Simulation summary

* chlorine-covered silicon (001) 2×1 surface, reaction SiH4(g) + Cl* → SiH3* + HCl(g) (exchange with a surface group; the two bonds swap partners) at a surface Si atom, slab model with a 2.36 nm² lateral cell: r²SCAN+rVV10 (remark: not checked against measurements; other bonds change too) reaction energy from separated reactants to separated products 0.61 eV, ΔE_rxn from the separated reactants to the adsorbed products, prior to desorption 0.71 eV
* a-In-Ga-O (cation ratio In:Ga = 1:5), Ga atom (with a share of the trapped electrons; neighbours O at 1.85, 1.90, 2.04 and 2.31 Å; nearest metal Ga at 2.46 Å; 1.59 Å from the defect) at an O vacancy (charge 0; the missing O was bonded to 3 Ga; nearest metals Ga at 1.5 Å, Ga at 1.6 Å, Ga at 2.2 Å, Ga at 3.5 Å and Ga at 3.9 Å): r²SCAN ΔSCF (remark: not checked against measurements; a learned potential made the glass) Ga 2p BE shift vs. mean Ga BE of the defect-free film -0.59 eV
* gas-phase reaction AlCl2(NiPr2) → AlCl2(NHiPr) + propene: PBE0-D3(BJ) (remark: not checked against measurements) 298 K reaction enthalpy 69.9 kJ/mol, reaction entropy at 298 K and 1 bar 193 J/(mol K)
* Ta₂N in No. 162, Snᵢ migration: DFT-r2SCAN (remark: not checked against measurements) Em in the (001) plane 1.61 eV, 3D migration barrier 2.91 eV, highest saddle-point energy along the Sn diffusion path relative to bulk Sn 10.66 eV
* substitutional defect In_Sn in an unsupported SnO sheet one monolayer thick: r²SCAN+rVV10 (remark: a lower bound, as the guest's own compounds aren't counted; not checked against measurements) E_form (neutral, Sn-rich, solid In reservoir) 0.69 eV, E_form (neutral, O-rich, solid In reservoir) -1.94 eV
* H loss from adsorbed CH₃OH to give CH₂OH* and H* on Mo(110) after preadsorption of 2.3 C5H5 per nm², slab area 1.75 × 10⁻¹⁴ cm² per cell: harmonic transition-state theory on RPBE//rev-vdW-DF2 (remark: the reactant is unbound in this method, so this means little) log10 of the forward rate constant in s⁻¹ at 200 °C 4.1, log10 of the forward rate constant in s⁻¹ at 300 °C 5.6, log10 of the forward rate constant in s⁻¹ at 400 °C 6.6
* (Y, F)-codoped HfO₂ in the antipolar Pbca structure (12.5% cation and 6.25% anion substitution, respectively), no applied stress, one SQS realization with cell contents Hf₂₈Y₄O₆₀F₄: DFT-PBEsol (remark: not checked against measurements) E − E_Pca2_1 -12.9 meV per formula unit
* dication [Fe(C₆H₅O₂)(H₂O)₄]²⁺ in water, octahedral, sextet, ligand bound by 1 phenolic O and 1 phenolic OH, protonated at coordinated phenolic O; ligand, in any protonation state: catecholate: B3LYP-D4/C-PCM with no outer waters (remark: a ligand is largely a radical, so the oxidation state is only formal) highest harmonic vibrational frequency 3825 1/cm